Within ωB97X-D3(BJ), the reactant complex of the gas-phase reaction HN(CH3)2 + Si(OH)3(Si(OH)3) → SiH(OH)3 + Si(OH)3(N(CH3)2) (singlet; second reactant: a molecular model of an oxygen vacancy, which is an Si-Si bond; surface modeled: silica) is found to have an entropy at 298 K and 1 bar relative to the separated reactants of -158.2 J/(mol K), a N-H distance (additional bond between the two reactants) of 1.71 Å, a N-H Mayer bond order (additional bond between the two reactants) of 0.13 and a total Hirshfeld charge on the first reactant's atoms of 0.13 e. Within ωB97X-D3(BJ), the product complex of the gas-phase ligand exchange Ru(Me-amd)2(CO)2 + Al(CH3)3 → Ru(Me-amd)(CH3)(CO)2 + Al(Me-amd)(CH3)2 (singlet; Me-amd: N,N'-dimethylacetamidinate) is found to have an entropy at 298 K and 1 bar relative to the separated reactants of -251.3 J/(mol K), a N-Al distance (additional bond between the two reactants) of 1.90 Å, a N-Al Mayer bond order (additional bond between the two reactants) of 0.74 and a total Hirshfeld charge on the first reactant's atoms of 0.27 e.